Computed values

Compound  Space group  Case  Functional  Beryllium Bader net charge at a total defect charge of -1 [e]
Ga₇AlAs₈  No. 216  Be_Ga, ordered alloy, Wyckoff position 4a, coordinated by 4 As at an average distance of 2.46 Å  DFT-r2SCAN  1.58